{"compound": "IrSb2", "space_group": "#14", "system": "interstitial hydrogen atom", "method": "r²SCAN with HSE06 band edges", "remark": "further charges may be stable", "emission FWHM at 300 K for hole capture in charge state -1 [eV]": 0.21}
{"compound": "Ruddlesden-Popper K3Zn2F7", "system": "native zinc interstitial", "method": "r²SCAN with HSE06 band edges", "remark": "further charges may be stable", "emission FWHM at 300 K for hole capture in charge state 0 [eV]": 0.79}
{"compound": "Pb2(BO3)Br", "space_group": "#150", "system": "oxygen monovacancy", "method": "r²SCAN with HSE06 band edges", "remark": "further charges may be stable", "luminescence band width at 300 K for capture of an electron by the defect with charge +1 [eV]": 0.62}
{"compound": "baddeleyite-type TiO2", "space_group": "P21/c", "system": "interstitial O", "method": "r²SCAN with HSE06 band edges", "luminescence band width at 300 K for capture of an electron by the defect with charge -1 [eV]": 0.73}